Calculated properties

HSE06 at r²SCAN's lattice run on 4H-silicon carbide, vacant silicon site complexed with a phosphorus substitutional on silicon, 4H structure, net charge -2, near-Cs geometry, strictly C1 finished: shortest P–C bond length at the defect = 1.694 Å